Simulation summary

At the DFT-PBEsol level, randomly distributed Si_Ir substitutional defects in iridium monosilicide [Pnma] (defect-to-lattice-site ratio 3.0:100, corresponding to 6% of the iridium positions) (remark: a cell changed shape, which a film might not allow) shows a shortest Ir–Ir distance of 2.74 Å, a d$_{min}$(Ir–Si) of 2.27 Å and a shortest Si–Si distance of 2.43 Å.
According to ωB97M-V//ωB97X-D3(BJ), the gas-phase dissociation LaH2(OH)⁻ → LaH2 + OH⁻ (remark: not checked against measurements) has a dissociation energy D_0 of 4.35 eV.
According to rev-vdW-DF2//r2SCAN+rVV10, the etch reaction LiF(s) + CH3CN(g) → LiF(CH3CN)(g) of bulk LiF [Fm-3m] (remark: only r2SCAN+rVV10 has a lab check's verdict) has an overall reaction energy, normalised to the number of atoms removed of 1.90 eV.
At the HSE06 (relaxed in HSE06) level, H interstitial in 5:1:6 (In:Ga:Zn) amorphous In-Ga-Zn oxide (number of atoms: 162, sample index: 2, Fermi level: CBM, reference: ½H$_{2}$) (remark: a learned potential made the glass; the activation energy is too high, to judge by measurements) shows an E$_{f}$ + E$_{m}$ (lowest formation energy, long-range migration barrier), q = +1 of -0.04 eV.
At the r2SCAN+rVV10 level, S substituting for Mo at the coincidence interface of tetragonal MoSi2(110) with two sheets of graphene (substituting for Mo 0.4 Å from the interface plane, one solute atom per 0.71 nm², matched at 4:13 surface cells, rotated by 13.9°, graphene strained by 2.1% and 1.8%) (remark: not checked against measurements; an idealized interface, with no sites tried inside the graphene; the solute relaxes over 1 Å off that site) shows a bulk-to-segregation-site energy difference for the solute, substitutional in bulk MoSi$_{2}$ as reference (negative = exothermic segregation) of -4.79 eV.
According to HSE06 ΔSCF on r2SCAN+rVV10 geometries, a surface Hf atom (bonded to 6 O, and to F of the adsorbate; 3.1 Å below the adsorbate-free surface's top heavy atom) beside intact adsorbed XeF2 on amorphous HfO$_{2}$ surface at a coverage of 6.7 OH per nm² (θ = 0.84 nm⁻²) (remark: its lab check passed, but had no case like this; one small patch, and a learned potential made the glass; its calibration, in a metal, may not carry over; at best metastable, as a reacted form is lower; less sure for a transition metal in a compound) has a Hf 4f7/2 binding energy (referenced to the vacuum level of the adsorbate-free surface, calibrated to one measured line) of 20.95 eV.
According to LDA + Kubo-Greenwood on PBEsol geometries, randomly placed N vacancies in Mo2N [I41/amd] (3.1 per 100 lattice sites, or 9% of the N sites, atoms at rest, averaged over directions) (remark: not checked against measurements; the perfect host distorts too; even the perfect host changes shape in PBEsol, so it may not keep this structure) has a ρ$_{res}$ of 55.4 μΩ·cm and a residual electrical resistivity normalized by defect concentration of 18 μΩ cm per % of sites.
At the r2SCAN+rVV10 level, the reaction Hf(NMe2)4 → Hf(NMe2)3* + NMe2* (Hf(NMe2)4 = tetrakis(dimethylamido)hafnium) at a full inhibitor layer of HCOOH (bound by HCOOH → CHO2* + ½ H2; 7.6 per nm²), less one molecule per cell, on Ru (0001), bare (1.57 nm² surface unit cell) (remark: the inhibitors move aside, over an unknown barrier) shows a length of the reacting Hf–N bond in the transition-state structure of 3.07 Å and a length of the reacting N–Ru bond in the transition-state structure of 3.14 Å.
At the r2SCAN+rVV10 level, the etch step *TaOF2 + *F → TaOF3(g) (the Ta is an adatom, and takes F from the terrace) on Ta(110) with 0.8 F per nm² on its terrace (1.23 nm² cell) (remark: its electronic state is in doubt) shows a ΔZPE of the barrier of 0.00 eV.
According to ωB97M-V//ωB97X-D3(BJ), the gas-phase dissociative ionization e⁻ + IrCp → Ir + Cp⁺ + 2 e⁻ (remark: not checked against measurements; includes a large, rough spin-orbit shift) has an E$_{th}$ (thermochemical, 0 K) of 11.22 eV.
At the LDA on PBEsol geometries level, randomly distributed Si_Co substitutional defects in cobalt disilicide [Fm$\bar{3}$m] (defect-to-lattice-site ratio 12.1:100, corresponding to 36% of the cobalt positions) (remark: a cell changed shape, which a film might not allow) shows a density of states at the Fermi level of 0.29 states/(eV atom).
At the r2SCAN+rVV10 level, the band of the rock of CH3 bonded to Si (the highest in wavenumber of 3 such; 2 modes per cell) at the reacting site after the step N-H* + SiMe3Cl → N-SiMe2Cl* + CH4 on β-Si3N4(0001) with 6.0 NH2 and 6.0 NH per nm² (1.5 nm² cell) (remark: not checked against measurements; the product may have lower forms) shows an IR intensity per cell with the field normal to the surface of 6.2 km/mol.